Calculated properties

Q: What does r2SCAN+rVV10 give for a vacuum-separated HfO₂ (001) slab containing 6 cation planes and constructed from the non-centrosymmetric orthorhombic structure (space group Pca2_1) (polar axis c, 1×2 cell, with 2 × (OH⁻ added on the positive face and H⁺ added on the negative face), doped with 1 Ba for Hf and 1 O vacancy per 52 Å² cell, dopants in the outermost cation layer at the polarization's positive face) (remark: not checked against measurements)?
A: The mean change on doping in the bond vectors of cation layer 1, counted from the polarization's positive face is 0.93 Å, the mean change on doping in the bond vectors of cation layer 2, counted from the polarization's positive face is 0.28 Å, the mean change on doping in the bond vectors of cation layer 3, counted from the polarization's positive face is 0.07 Å, the mean change on doping in the bond vectors of cation layer 4, counted from the polarization's positive face is 0.03 Å, the mean change on doping in the bond vectors of cation layer 5, counted from the polarization's positive face is 0.01 Å and the mean change on doping in the bond vectors of cation layer 6, counted from the polarization's positive face is 0.01 Å.

Task: estimate the r2SCAN+rVV10 result for a free-standing (001) film of 6 cation layers cut from monoclinic (P21/c) Hf0.5Zr0.5O2 (Hf and Zr in alternate planes, 2×1 cell, bare, doped with 2 N for O and 1 O vacancy per 53 Å² cell, dopants in the outermost cation layer at the face with the lower vacuum level before doping) (remark: not checked against measurements).
Answer: mean doping-induced bond-vector change in cation layer 1 from the face with the higher pre-doping vacuum level 0.01 Å, mean doping-induced bond-vector change in cation layer 2 from the face with the higher pre-doping vacuum level 0.01 Å, mean doping-induced bond-vector change in cation layer 3 from the face with the higher pre-doping vacuum level 0.02 Å, mean doping-induced bond-vector change in cation layer 4 from the face with the higher pre-doping vacuum level 0.04 Å, mean doping-induced bond-vector change in cation layer 5 from the face with the higher pre-doping vacuum level 0.14 Å and mean doping-induced bond-vector change in cation layer 6 from the face with the higher pre-doping vacuum level 0.57 Å

Task: estimate the r2SCAN+rVV10 result for an unsupported 6-cation-layer HfO₂ (1̄11) slab cleaved from the monoclinic P21/c phase (bare, doped with 1 Ca for Hf and 1 O vacancy per 44 Å² cell, dopants in the second cation layer) (remark: not checked against measurements; includes a move of the O vacancy to the surface).
Answer: mean bond-vector displacement upon doping in cation plane 1 from the face nearest the dopants 0.82 Å, mean bond-vector displacement upon doping in cation plane 2 from the face nearest the dopants 0.38 Å, mean bond-vector displacement upon doping in cation plane 3 from the face nearest the dopants 0.14 Å, mean bond-vector displacement upon doping in cation plane 4 from the face nearest the dopants 0.06 Å, mean bond-vector displacement upon doping in cation plane 5 from the face nearest the dopants 0.03 Å and mean bond-vector displacement upon doping in cation plane 6 from the face nearest the dopants 0.02 Å

Q: What does r2SCAN+rVV10 give for an unsupported (101) nanosheet comprising 6 cationic layers of t-Hf₀.₅Zr₀.₅O₂ (P42/nmc) (indexed on a 3.6 × 3.6 × 5.2 Å cell, Hf and Zr in alternate planes, with 2 H2O taken up on each face, doped with 2 Gd for Hf and 1 O vacancy per 45 Å² cell, dopants in the middle layers) (remark: not checked against measurements; sensitive to the arrangement of H)?
A: The mean doping-induced bond-vector change in cation layer 1 from the face with the higher pre-doping vacuum level is 0.13 Å, the mean doping-induced bond-vector change in cation layer 2 from the face with the higher pre-doping vacuum level is 0.26 Å, the mean doping-induced bond-vector change in cation layer 3 from the face with the higher pre-doping vacuum level is 0.45 Å, the mean doping-induced bond-vector change in cation layer 4 from the face with the higher pre-doping vacuum level is 0.44 Å, the mean doping-induced bond-vector change in cation layer 5 from the face with the higher pre-doping vacuum level is 0.11 Å and the mean doping-induced bond-vector change in cation layer 6 from the face with the higher pre-doping vacuum level is 0.08 Å.

Q: What does r2SCAN+rVV10 give for an unsupported 6-cation-layer ZrO₂ (1̄11) slab cleaved from the monoclinic P21/c phase (bare, doped with 2 Al for Zr and 1 O vacancy per 44 Å² cell, dopants in the outermost cation layer) (remark: not checked against measurements)?
A: The mean bond-vector displacement upon doping in cation plane 1 from the face nearest the dopants is 0.67 Å, the mean bond-vector displacement upon doping in cation plane 2 from the face nearest the dopants is 0.14 Å, the mean bond-vector displacement upon doping in cation plane 3 from the face nearest the dopants is 0.03 Å, the mean bond-vector displacement upon doping in cation plane 4 from the face nearest the dopants is 0.01 Å, the mean bond-vector displacement upon doping in cation plane 5 from the face nearest the dopants is 0.00 Å and the mean bond-vector displacement upon doping in cation plane 6 from the face nearest the dopants is 0.00 Å.

Task: estimate the r2SCAN+rVV10 result for a vacuum-separated HfO₂ (100) slab containing 6 cation planes and constructed from the non-centrosymmetric orthorhombic structure (space group Pca2_1) (polar axis c, 1×2 cell, bare, doped with 1 Ti for Hf per 51 Å² cell, dopants in the second cation layer) (remark: not checked against measurements).
Answer: mean bond-vector displacement upon doping in cation plane 1 from the face nearest the dopants 0.10 Å, mean bond-vector displacement upon doping in cation plane 2 from the face nearest the dopants 0.15 Å, mean bond-vector displacement upon doping in cation plane 3 from the face nearest the dopants 0.04 Å, mean bond-vector displacement upon doping in cation plane 4 from the face nearest the dopants 0.02 Å, mean bond-vector displacement upon doping in cation plane 5 from the face nearest the dopants 0.01 Å and mean bond-vector displacement upon doping in cation plane 6 from the face nearest the dopants 0.01 Å

Q: What does r2SCAN+rVV10 give for a vacuum-separated ZrO₂ (100) slab containing 6 cation planes and constructed from the non-centrosymmetric orthorhombic structure (space group Pca2_1) (polar axis c, 1×2 cell, bare, doped with 1 Ta for Zr and 1 N for O per 51 Å² cell, dopants in the middle layers) (remark: not checked against measurements; the doped film is only metastable)?
A: The mean change on doping in the bond vectors of cation layer 1, counted from the surface, mean of both faces is 0.03 Å, the mean change on doping in the bond vectors of cation layer 2, counted from the surface, mean of both faces is 0.07 Å and the mean change on doping in the bond vectors of cation layer 3, counted from the surface, mean of both faces is 0.10 Å.

Task: estimate the r2SCAN+rVV10 result for a free-standing (001) film of 6 cation layers cut from monoclinic (P21/c) Hf0.5Zr0.5O2 (Hf and Zr in alternate planes, 2×1 cell, bare, doped with 2 Dy for Hf and 1 O vacancy per 53 Å² cell, dopants in the middle layers) (remark: not checked against measurements).
Answer: mean doping-induced bond-vector change in cation layer 1 from the face with the higher pre-doping vacuum level 0.29 Å, mean doping-induced bond-vector change in cation layer 2 from the face with the higher pre-doping vacuum level 0.48 Å, mean doping-induced bond-vector change in cation layer 3 from the face with the higher pre-doping vacuum level 0.46 Å, mean doping-induced bond-vector change in cation layer 4 from the face with the higher pre-doping vacuum level 0.17 Å, mean doping-induced bond-vector change in cation layer 5 from the face with the higher pre-doping vacuum level 0.08 Å and mean doping-induced bond-vector change in cation layer 6 from the face with the higher pre-doping vacuum level 0.05 Å

Q: What does r2SCAN+rVV10 give for anatase TiO₂ (101) (bulk I41/amd, free-standing slab, 6 cation layers) (2×1 cell, bare, doped with 1 N for O and 1 F for O per 39 Å² cell, dopants in the middle layers) (remark: not checked against measurements)?
A: The mean change on doping in the bond vectors of cation layer 1, counted from the surface, mean of both faces is 0.01 Å, the mean change on doping in the bond vectors of cation layer 2, counted from the surface, mean of both faces is 0.02 Å and the mean change on doping in the bond vectors of cation layer 3, counted from the surface, mean of both faces is 0.08 Å.

Task: estimate the r2SCAN+rVV10 result for an unsupported 6-cation-layer Hf₀.₅Zr₀.₅O₂ (1̄11) slab cleaved from the monoclinic P21/c phase (Hf and Zr in alternate planes, with 2 H2O taken up on each face, doped with 1 Ti for Hf per 44 Å² cell, dopants in the middle layers) (remark: not checked against measurements; sensitive to the arrangement of H).
Answer: mean doping-induced bond-vector change in cation layer 1 from the face with the higher pre-doping vacuum level 0.01 Å, mean doping-induced bond-vector change in cation layer 2 from the face with the higher pre-doping vacuum level 0.02 Å, mean doping-induced bond-vector change in cation layer 3 from the face with the higher pre-doping vacuum level 0.04 Å, mean doping-induced bond-vector change in cation layer 4 from the face with the higher pre-doping vacuum level 0.08 Å, mean doping-induced bond-vector change in cation layer 5 from the face with the higher pre-doping vacuum level 0.02 Å and mean doping-induced bond-vector change in cation layer 6 from the face with the higher pre-doping vacuum level 0.01 Å

Task: estimate the r2SCAN+rVV10 result for an unsupported 6-cation-layer ZrO₂ (001) slab cleaved from the monoclinic P21/c phase (2×1 cell, bare, doped with 2 Nd for Zr and 1 O vacancy per 54 Å² cell, dopants in the second cation layer) (remark: not checked against measurements; includes a lasting rearrangement of the host).
Answer: mean bond-vector displacement upon doping in cation plane 1 from the face nearest the dopants 0.74 Å, mean bond-vector displacement upon doping in cation plane 2 from the face nearest the dopants 0.49 Å, mean bond-vector displacement upon doping in cation plane 3 from the face nearest the dopants 0.11 Å, mean bond-vector displacement upon doping in cation plane 4 from the face nearest the dopants 0.04 Å, mean bond-vector displacement upon doping in cation plane 5 from the face nearest the dopants 0.01 Å and mean bond-vector displacement upon doping in cation plane 6 from the face nearest the dopants 0.01 Å

Q: What does r2SCAN+rVV10 give for a free-standing (010) film of 6 cation layers cut from polar orthorhombic (Pca21) ZrO2 (polar axis c, 2×1 cell, bare, doped with 2 N for O and 1 O vacancy per 54 Å² cell, dopants in the middle layers) (remark: not checked against measurements)?
A: The mean change on doping in the bond vectors of cation layer 1, counted from the surface, mean of both faces is 0.17 Å, the mean change on doping in the bond vectors of cation layer 2, counted from the surface, mean of both faces is 0.41 Å and the mean change on doping in the bond vectors of cation layer 3, counted from the surface, mean of both faces is 0.27 Å.

Q: What does r2SCAN+rVV10 give for anatase TiO₂ (101) (bulk I41/amd, free-standing slab, 6 cation layers) (2×1 cell, bare, doped with 2 Sc for Ti and 1 O vacancy per 39 Å² cell, dopants in the middle layers) (remark: not checked against measurements)?
A: The mean change on doping in the bond vectors of cation layer 1, counted from the surface, mean of both faces is 0.04 Å, the mean change on doping in the bond vectors of cation layer 2, counted from the surface, mean of both faces is 0.17 Å and the mean change on doping in the bond vectors of cation layer 3, counted from the surface, mean of both faces is 0.37 Å.

Q: What does r2SCAN+rVV10 give for an unsupported (101) nanosheet comprising 6 cationic layers of t-HfO₂ (P42/nmc) (indexed on a 3.6 × 3.6 × 5.2 Å cell, bare, doped with 1 Mg for Hf and 1 O vacancy per 45 Å² cell, dopants in the second cation layer) (remark: not checked against measurements; the doped film is only metastable)?
A: The mean bond-vector displacement upon doping in cation plane 1 from the face nearest the dopants is 0.55 Å, the mean bond-vector displacement upon doping in cation plane 2 from the face nearest the dopants is 0.46 Å, the mean bond-vector displacement upon doping in cation plane 3 from the face nearest the dopants is 0.16 Å, the mean bond-vector displacement upon doping in cation plane 4 from the face nearest the dopants is 0.05 Å, the mean bond-vector displacement upon doping in cation plane 5 from the face nearest the dopants is 0.02 Å and the mean bond-vector displacement upon doping in cation plane 6 from the face nearest the dopants is 0.02 Å.